Calculated properties

Calculations on CoNiCu [Imm2, orthorhombic] (+3% equibiaxial strain in (100)) with DFT-r2SCAN yield a magnetic moment per atom of 0.84 μB/atom.